Computed values

Formula, Symmetry, Case, Method, Remark, Result
TiRhCo₂, P4/mmm, -, r2SCAN, "doubtful: a missing or small moment may come from starting with too little spin, or none", elastic constant C13 182.0 GPa; elastic constant C33 342.3 GPa; elastic constant C44 170.7 GPa
In₂GaAl₂N₅, I4̄m2, -, r2SCAN, -, elastic constant C13 143.2 GPa; elastic constant C33 243.8 GPa; elastic constant C44 115.9 GPa; Poisson's ratio νH in the Hill approximation 0.288; empirical-model Hv 13.17 GPa; longitudinal sound velocity vl (polycrystalline) 7.225 km s⁻¹
Sr2CdZnO2S2, P3m1, -, HSE06, -, elastic constant C13 44.18 GPa; elastic constant C33 91.44 GPa; elastic constant C44 30.22 GPa; Poisson's ratio νH in the Hill approximation 0.300; longitudinal sound velocity vl (polycrystalline) 4.787 km s⁻¹; vt (polycrystal) 2.558 km s⁻¹
Na₂InAlTe₄, I4̄, -, WC, -, elastic constant C13 18.91 GPa; elastic constant C33 15.09 GPa; elastic constant C44 10.00 GPa; Poisson's ratio νH in the Hill approximation 0.354; longitudinal sound velocity vl (polycrystalline) 2.545 km s⁻¹; vt (polycrystal) 1.208 km s⁻¹
Cs2YScO4, P-3m1, -, PBEsol, -, elastic constant C13 36.94 GPa; elastic constant C33 176.4 GPa; elastic constant C44 27.30 GPa; Poisson's ratio νH in the Hill approximation 0.283; longitudinal sound velocity vl (polycrystalline) 5.255 km s⁻¹; vt (polycrystal) 2.890 km s⁻¹
Zr₂WAl, P4/mmm, on the lattice of Ti2WAl, r2SCAN, -, elastic constant C13 190.9 GPa; elastic constant C33 304.6 GPa; elastic constant C44 99.43 GPa; Poisson's ratio νH in the Hill approximation 0.342; longitudinal sound velocity vl (polycrystalline) 5.914 km s⁻¹; vt (polycrystal) 2.898 km s⁻¹
CsIrS₂, R3m, -, r2SCAN, -, elastic constant C13 38.91 GPa; elastic constant C33 112.4 GPa; elastic constant C44 31.16 GPa; Poisson's ratio νH in the Hill approximation 0.268; longitudinal sound velocity vl (polycrystalline) 4.287 km s⁻¹; vt (polycrystal) 2.413 km s⁻¹
La₂S₂HF, P6̄m2, on the lattice of La2Se2HF, HSE06, -, elastic constant C13 19.75 GPa; elastic constant C33 104.0 GPa; elastic constant C44 33.18 GPa; Poisson's ratio νH in the Hill approximation 0.252; longitudinal sound velocity vl (polycrystalline) 4.779 km s⁻¹; vt (polycrystal) 2.751 km s⁻¹